| compound | space group | system | functional | remark | result |
|---|---|---|---|---|---|
| Hf2SiGeO8 | C222 | - | DFT (PBEsol) | without LO-TO splitting | highest-frequency Γ mode without LO–TO splitting 867 cm⁻¹ |
| monoclinic arsenic sulfoiodide | C2/m, #12 | - | DFT-LDA | - | hole eff. mass (directional harmonic avg.) 0.429 m₀ |
| orthorhombic ordered ScZn<sub>0.75</sub>Cd<sub>0.25</sub>Sn | Imm2, #44 | - | DFT (PBEsol) | - | atomic volume 19.9 A^3/atom |
| tetragonal ordered GaMo<sub>0.5</sub>W<sub>0.5</sub>O<sub>4</sub>F | P-4m2, #115 | +1.6% uniaxial strain along [100] | HSE06 hybrid DFT | - | lowest optical phonon frequency at Γ (imaginary shown as negative) 17.45 cm⁻¹ |